| compound | system | theory | remark | result |
|---|---|---|---|---|
| polar orthorhombic (Pca21) Hf0.5Zr0.5O2 with Gd on 12.5% of the cation sites, Ge on 6.25% of the cation sites and compensating vacancies on 3.12% of the O sites | stress-free, one quasi-random Hf13Zr13Gd4Ge2O62 cell, single domain, axis 1 the long one and 3 along the polarization as counted from fluorite | LDA | not checked against measurements | elastic constant C11 330 GPa; elastic constant C22 366 GPa; elastic constant C33 363 GPa; elastic constant C23 129 GPa; elastic constant C13 121 GPa; elastic constant C12 141 GPa |
| wurtzite-type GaN with scandium substituted on 16.7% of the cation sites | (0001) thin film under 0% biaxial strain, one quasirandom Ga₄₀Sc₈N₄₈ supercell, monodomain state | r2SCAN | not checked against measurements | elastic constant C11 316 GPa; elastic constant C12 136 GPa; elastic constant C13 112 GPa; elastic constant C33 309 GPa; elastic constant C44 85 GPa |
| wurtzite-type Al₀.₆₇Sc₀.₃₃N with gadolinium substituted on 8.33% of the cation sites | 0 GPa, Al₂₈Sc₁₆Gd₄N₄₈ quasirandom supercell, single configuration, one polar domain | HSE06 | not checked against measurements | elastic constant C11 276 GPa; elastic constant C12 144 GPa; elastic constant C13 129 GPa; elastic constant C33 200 GPa; elastic constant C44 95 GPa |
| polar orthorhombic Hf₀.₅Zr₀.₅O₂ with Ce substituting for 12.5% of the cations | Hf₁₄Zr₁₄Ce₄O₆₄ SQS (one configuration), (001) film, in-plane strain +2% biaxial, single domain, long axis labelled 1, polarization axis labelled 3 with its sense taken from the fluorite parent | LDA | not checked against measurements | elastic constant C11 299 GPa; elastic constant C22 369 GPa; elastic constant C33 341 GPa; elastic constant C23 125 GPa; elastic constant C13 104 GPa; elastic constant C12 109 GPa |
| polar orthorhombic Hf₀.₅Zr₀.₅O₂ with Ge substituting for 6.25% of the cations | Hf₁₅Zr₁₅Ge₂O₆₄ SQS (one configuration), (111) film, in-plane strain 0% biaxial, single domain, long axis labelled 1, polarization axis labelled 3 with its sense taken from the fluorite parent | LDA | not checked against measurements | elastic constant C11 360 GPa; elastic constant C22 391 GPa; elastic constant C33 389 GPa; elastic constant C23 138 GPa; elastic constant C13 118 GPa; elastic constant C12 145 GPa |
| wurtzite GaN doped with Mg on 6.25% of cation sites and charge-compensated by vacancies on 2.08% of the N sites | 0 GPa, Ga₄₅Mg₃N₄₇ quasirandom supercell, single configuration, one polar domain | HSE06 | not checked against measurements | elastic constant C11 332 GPa; elastic constant C12 125 GPa; elastic constant C13 94 GPa; elastic constant C33 364 GPa; elastic constant C44 91 GPa |
| vacancy-compensated, anion-doped Pca2₁ ZrO₂ with N on 6.25% of anion sites and 3.12% of O sites empty | fully relaxed Zr₃₂O₅₈N₄ supercell, single-domain, x_1 along the long axis and x_3 along P, with P referenced to fluorite | HSE06 | not checked against measurements; the polar phase is strongly distorted; a more distorted form of the stress-free polar phase is lower | elastic constant C11 347 GPa; elastic constant C22 428 GPa; elastic constant C33 422 GPa; elastic constant C23 139 GPa; elastic constant C13 102 GPa; elastic constant C12 133 GPa |
| wz-GaN:Mg,Hf with 25% Mg and 25% Hf as percentages of all cation sites | 0 GPa, Ga₂₄Mg₁₂Hf₁₂N₄₈ quasirandom supercell, single configuration, one polar domain | HSE06 | not checked against measurements | elastic constant C11 261 GPa; elastic constant C12 126 GPa; elastic constant C13 113 GPa; elastic constant C33 174 GPa; elastic constant C44 80 GPa |
| wurtzite-type Al₀.₈₃Sc₀.₁₇N with gallium substituted on 16.7% of the cation sites | 0 GPa, Al₃₂Sc₈Ga₈N₄₈ quasirandom supercell, single configuration, one polar domain | HSE06 | not checked against measurements | elastic constant C11 346 GPa; elastic constant C12 144 GPa; elastic constant C13 123 GPa; elastic constant C33 296 GPa; elastic constant C44 105 GPa |
| polar orthorhombic HfO₂ with Ce substituting for 6.25% of the cations | Hf₃₀Ce₂O₆₄ SQS (one configuration), (111) film, in-plane strain -2% biaxial, single domain, long axis labelled 1, polarization axis labelled 3 with its sense taken from the fluorite parent | r2SCAN+rVV10 | not checked against measurements | elastic constant C11 440 GPa; elastic constant C22 424 GPa; elastic constant C33 404 GPa; elastic constant C23 148 GPa; elastic constant C13 144 GPa; elastic constant C12 184 GPa |
| wurtzite Al0.75Sc0.25N with As on 2.08% of the anion sites | stress-free, one quasi-random Al36Sc12N47As cell, single domain | r2SCAN+rVV10 | not checked against measurements | elastic constant C11 324 GPa; elastic constant C12 148 GPa; elastic constant C13 124 GPa; elastic constant C33 252 GPa; elastic constant C44 103 GPa |
| wurtzite-type Al₀.₆₇Sc₀.₃₃N containing Ge at 6.25% of cation sites and charge-balancing cation vacancies at 2.08% of cation sites | 0 GPa, Al₂₈Sc₁₆Ge₃N₄₈ quasirandom supercell, single configuration, one polar domain | PBEsol | not checked against measurements | elastic constant C11 278 GPa; elastic constant C12 138 GPa; elastic constant C13 120 GPa; elastic constant C33 179 GPa; elastic constant C44 90 GPa |